DFT results

| formula | symmetry | system | theory | remark | result |
|---|---|---|---|---|---|
| Si | Fd-3m | O on Si's site at the perfect screw dislocation, Burgers vector 1/2⟨110⟩, line along ⟨110⟩, core structure: glide set, reconstructed with a double period, one defect per 15.4 Å of line | HSE06 on r2SCAN geometries | the same calculation in r2SCAN missed its lab check | binding energy to the dislocation (positive if they attract, Fermi level 0.22 eV above the valence band) 2.52 eV; binding energy to the dislocation (positive if they attract, Fermi level 0.95 eV above the valence band) 2.38 eV |
| amorphous indium gallium zinc oxide with an atomic ratio of In:Ga:Zn = 1:4:1 | - | O atom (neighbours Ga at 1.85 Å (which has 4 O), Ga at 1.85 Å (4 O), Ga at 1.92 Å (5 O)), pristine, quenched model 1, 1 eV broadening, energies calibrated against the measured ZnO peak | r2SCAN with a full core hole | such values missed their lab check; a learned potential made the glass | onset of the O K-edge absorption (where the cross-section reaches 0.25 Mb) 533.35 eV; centroid of the O K-edge absorption (over 528 to 548 eV) 538.88 eV; peak energy of the O K-edge absorption (the only peak) 536.7 eV |
| zinc-blende Si0.5Ge0.5 | - | point defect Fe(Si), an ordered alloy, charge 0, spin 2, about C3v symmetry, nucleus: Ge with 3 Si at 2.38 to 2.41 Å and 1 Fe at 2.43 Å, 2.43 Å from the atom with the most spin, mean of 3 alike | DD-PBE0 on HSE06 geometries | the isotropic part lacks core polarization | isotropic ⁷³Ge hyperfine coupling a -5.24 MHz; axial ⁷³Ge hyperfine coupling b (A∥ = a + 2b) -1.10 MHz |
| orthorhombic zirconium disilicide | Cmcm | osmium diffusion by exchange with a vacancy, on Zr's site, paired with a Zr vacancy, axes c < a < b, rich limits from the pure elements or spontaneous vacancy formation, competing phases ignored | optB86b-vdW on r2SCAN geometries | the same calculation in r2SCAN missed its lab check; an upper bound; diffusion in real samples may be far faster | activation energy of diffusion with equilibrium vacancies (Zr-rich) 6.85 eV; activation energy of diffusion with equilibrium vacancies (Si-rich) 4.84 eV |
| reaction PtF6* → PtF5* + F* on Si-terminated PtSi(011) (axes b < a < c) precovered with 3.8 CH3 per nm² | - | periodic surface cell of 1.58 square nanometres | RPBE//rev-vdW-DF2 | any barrier to entering the layer is left out; no saddle, as the path falls straight to the products; further bonds break past the saddle | energy of the proposed path's top relative to the gas-phase reactant -5.88 eV |
| amorphous indium gallium zinc oxide with an atomic ratio of In:Ga:Zn = 2:1:1 | - | O atom (of a hydroxyl; neighbours In at 2.12 Å (which has 6 O), In at 2.12 Å (6 O); H at 0.966 Å; 0.97 Å from the defect) at interstitial H (charge +1; as a hydroxyl; nearest metals In at 2.5 Å, In at 2.5 Å, Ga at 2.5 Å, Ga at 2.5 Å and In at 2.9 Å) | HSE06 ΔSCF on r2SCAN geometries | a learned potential made the glass; without the cell's charged background, about 0.2 eV higher per unit of positive charge | core-level O 1s binding-energy shift (relative to its element's mean in the defect-free film) 1.70 eV |
| reaction Rh(CH2CHCHCH2)(Cp)* → Rh(Cp)* + CH2CHCHCH2* on Rh(211) precovered with 11.2 H per nm² | - | periodic surface cell of 1.78 square nanometres | rev-vdW-DF2 | - | Rh-C distance in the transition state (breaking bond) 2.31 Å; magnitude of the transition state's imaginary frequency (rigid slab) 226 cm-1; net Bader charge on the adsorbate in the transition state -0.07 e; zero-point correction to the forward barrier -0.07 eV |
| lone Co adatom on two epitaxial Cu monolayers strained to the in-plane lattice of the underlying Ru(0001) | - | - | r2SCAN+rVV10 | this method missed its lab check on metal adatoms; the added element's arrangement is assumed | adsorption energy from the free atom (negative if bound) -3.140 eV |